Computed values

Crystal  Symmetry  System  Method  Remark  Result  experimental value
orthorhombic MoSnS4  Cmmm  -  SevenNet-0 (machine-learned potential)  doubtful: it relaxed to a cell whose proportions differ from the given one's by over 8%  volume 22.3 Å³/atom  -
orthorhombic Sb2Te3  Pnma  +1.2% uniaxial deformation along [001]  optB88-vdW  -  calculated smallest direct gap 0.427 eV  -
Nb3AlC2  P63/mmc  -  PBE+SOC  -  calculated band gap 0.00 eV  -
chalcopyrite CuGaSe2  -  -  WC  -  elastic constant C33 88.28 GPa; elastic constant C44 34.50 GPa; Poisson's ratio (Hill average) 0.331; longitudinal speed of sound in a polycrystal 4.277 km/s; transverse speed of sound in a polycrystal 2.150 km/s; elastic Debye temperature 255.5 K  Debye temperature = 275 K (chalcopyrite)
orthorhombic TiW4  Fmmm  ε_biax = -1.6% in the (001) plane  DFT (PBE)  -  volume 16.0 Å³/atom  -
monoclinic MgPb4S3Se2  Cm  -  DFT (r2SCAN)  -  lattice constant a 13.90 Å; lattice constant b 4.167 Å; lattice constant c 10.40 Å; density 7.034 g/cm³; mean distance to the nearest neighbour 2.796 Å; β of the conventional cell 119.7 °  -
CdI2-type PtSe2  -  -2.25% (0001) biaxial strain, out-of-plane dimension fixed  PBE+D3(BJ)  -  density of states within about 0.2 eV of the Fermi level 0.246 states/eV per atom; mean Fermi velocity 4.906 10⁵ m/s; energy relative to the unstrained cell 16.83 meV/atom; mean in-plane stress, positive in tension -6.253 GPa  -
Pb3HfNb2O9  Cmmm  at 6 GPa  DFT (PBE)  -  density of states within about 0.4 eV of the Fermi level 0.280 states/eV per atom  -
wurtzite HgTe  -  constrained to the CdTe lattice  PET-OMAD-S (machine-learned potential)  -  bulk modulus 41 GPa  unstrained HgTe (F-43m): bulk modulus = 45.5 GPa
orthorhombic Ba2CoGa3  Fmmm  -  DFT (PBE)  -  largest spin moment on one atom 0.920 μB  -
hexagonal Ta2InSnS4  P-6m2  -0.75% uniaxial deformation along [0001]  PET-OMat-S (machine-learned potential)  -  volume 21.3 Å³/atom  -
Mo2Te3S  -  two-dimensional crystal  SevenNet-0 (machine-learned potential)  without LO-TO splitting  highest zone-center phonon 302 cm-1  -
rhombohedral MgGeN2  R3m  -  DFT (r2SCAN)  -  volume 11.9 Å³/atom  -
monoclinic AuZn4Al5  Cm  -  PET-OMat-S (machine-learned potential)  -  lowest optical phonon at the zone centre (negative if imaginary) 50.48 cm⁻¹  -
trigonal Se  P3121  -  DFT-LDA  doubtful: it relaxed to a cell whose proportions differ from the given one's by over 8%  calculated band gap 0.20 eV  band gap = 1.74 eV (hexagonal, 300 K, direct)
In6N2As3Sb  P3m1  -2% uniaxial strain along [11-20]  DFT-LDA  -  energy relative to the unstrained cell 1.720 meV/atom; uniaxial stress, positive in tension -1.031 GPa  -